Q: What does r2SCAN meta-GGA give for the (103) surface of HfTa2C2 [Immm] (remark: on (103), with the saddle 0.42 eV below the gas)?
A: The barrier to splitting gaseous H2O in r2SCAN is 0.00 eV.

Task: estimate the r2SCAN meta-GGA result for the (11-21) surface of TiCoGa [P-62m] (remark: on the CoGa side of (11−21), with the saddle 0.48 eV below the gas).
Answer: barrier to splitting gaseous H2O in r2SCAN 0.00 eV